{"formula": "YCl3", "sg": "C2/m", "xc": "PBE+D3(BJ)", "remark": "doubtful", "mean electron effective mass [electron masses]": 1.20}
{"formula": "Cs2AgBiI4Br2", "sg": "I4/mmm, No. 139", "xc": "DFT-PBE", "mean electron effective mass [electron masses]": 0.23}
{"formula": "SnBiSbTe4", "sg": "R3m, No. 160", "xc": "DFT (LDA)", "remark": "doubtful: the gap is so narrow that the bands may be inverted", "mean electron effective mass [electron masses]": 0.10}
{"formula": "Sn2SSe3", "sg": "Pc, No. 7", "case": "two-dimensional (2D) nanosheet, 1 layer", "xc": "rev-vdW-DF2", "remark": "doubtful", "mean electron effective mass [electron masses]": 0.34}
{"formula": "Cd6S5Te", "sg": "P1, No. 1", "xc": "DFT-PBEsol", "mean electron effective mass [electron masses]": 0.09}
{"formula": "NaLiN2O6", "sg": "R-3", "xc": "DFT-PBEsol", "mean electron effective mass [electron masses]": 3.01}
{"formula": "Cd2In3AlO8", "sg": "R-3m, No. 166", "xc": "DFT-PBEsol", "mean electron effective mass [electron masses]": 0.19}
{"formula": "CdI2-type HfS2", "case": "two-dimensional (2D) nanosheet, 2 layers", "xc": "PBE+D3(BJ)", "mean electron effective mass [electron masses]": 0.43}
{"formula": "SnSiO4", "sg": "P21, No. 4", "xc": "LAK", "mean electron effective mass [electron masses]": 0.50}
{"formula": "Al2PSb", "sg": "P-4m2, No. 115", "xc": "r2SCAN+D3(BJ)", "mean electron effective mass [electron masses]": 0.26}
{"formula": "Cs4BrCl3", "sg": "Im-3m, No. 229", "xc": "revPBE", "mean electron effective mass [electron masses]": 0.37}
{"formula": "Li4C2S5O", "sg": "P1, No. 1", "xc": "DFT-PBEsol", "remark": "doubtful", "mean electron effective mass [electron masses]": 2.73}
{"formula": "Al8P3As2Sb3", "sg": "Pm, No. 6", "xc": "DFT-PBEsol", "mean electron effective mass [electron masses]": 0.29}
{"formula": "ZrHfTiGeO8", "sg": "Pm, No. 6", "xc": "DFT-r2SCAN", "mean electron effective mass [electron masses]": 1.70}
{"formula": "NaLi2N3C3O3", "sg": "Cm, No. 8", "xc": "DFT-r2SCAN", "mean electron effective mass [electron masses]": 0.66}
{"formula": "Al10InGaN12", "sg": "C2/m", "xc": "DFT (LDA)", "remark": "doubtful", "mean electron effective mass [electron masses]": 0.40}
{"formula": "Cs2TeSe4", "sg": "C2/m, No. 12", "xc": "PBE+D3(BJ)+SOC", "mean electron effective mass [electron masses]": 0.42}
{"formula": "Al3InGa2P3As3", "sg": "Cm, No. 8", "xc": "DFT-r2SCAN", "remark": "doubtful", "mean electron effective mass [electron masses]": 0.30}
{"formula": "Li4Ti2SiGeO10", "sg": "P-4m2", "xc": "DFT-PBE", "mean electron effective mass [electron masses]": 2.35}
{"formula": "Mg2ZnCdW4O16", "sg": "C2", "xc": "DFT-PBE", "mean electron effective mass [electron masses]": 2.13}
{"formula": "ZnHgS2", "sg": "Cm, No. 8", "xc": "DFT-r2SCAN", "mean electron effective mass [electron masses]": 0.12}
{"formula": "GeSb2Te4", "sg": "R3m, No. 160", "case": "two-dimensional (2D) nanosheet, 1 layer", "xc": "rev-vdW-DF2", "mean electron effective mass [electron masses]": 0.09}
{"formula": "ZrTiO4", "sg": "I41md, No. 109", "xc": "DFT-PBEsol", "mean electron effective mass [electron masses]": 1.12}
{"formula": "SnGeSi8C10", "sg": "Pm, No. 6", "xc": "vdW-DF-cx", "mean electron effective mass [electron masses]": 0.33}